Computed values

Mg2TiO4 (space group P4122) was studied in r²SCAN+SOC, where its computed widest DOS gap near the Fermi level EF equals 4.048 eV and its computed HOMO-LUMO gap equals 4.048 eV.